Simulation summary

Formula & Symmetry & System & Functional & Remark & Result \\
\hline
ferroelectric LiTaO3 & R3c & Cu on Ta's site & G0W0 from r2SCAN + r2SCAN relaxation energies & less sure for a partly filled d or f shell; the host's gap is unsure; a doubtful quasiparticle; not converged with the cell's size; not checked against measurements & transition level ε(4-/3-) measured from the VBM 5.21 eV \\
BN & - & struck B lattice atom, hexagonal BN structure, bonded to 3 N, 192-atom cell at 0 K, at r2SCAN+rVV10's lattice, kicked about 3° off [-1010], 3° from pointing at a bonded neighbour, on a line that passes 0.1 Å from the N atom 1.4 Å ahead, one trajectory after a recoil of 39.1 eV & RPBE on r2SCAN geometries & not checked against measurements & maximum potential energy along the trajectory relative to the perfect crystal 28.76 eV \\
baddeleyite-type HfO$_2$ & - & tungsten-vacancy pair ($\mathrm{W_{Hf}}$–$\mathrm{V_{O}}$), on the O site with 4 Hf neighbours at a mean 2.20 Å, net spin 1 μB at charge +1 and 2 μB at charge 0 & HISS & such barriers missed their lab check, and real ones can be far lower & classical e⁻ capture barrier (CCD curve crossing, q$_{initial}$ = +1) 0.59 eV; Marcus barrier height for electron trapping at the defect with charge +1 0.57 eV \\
Ti5Si3 & P63/mcm & Mn5Si3-type structure, in tension along [10-10], other stresses relaxed & r2SCAN & past the first instability in r2SCAN & volume change at 20% tensile strain 11.1 %; volume change at 22.5% tensile strain 12.3 %; volume change at 25% tensile strain 13.2 %; volume change at 27.5% tensile strain 14.0 %; volume change at 30% tensile strain 14.6 % \\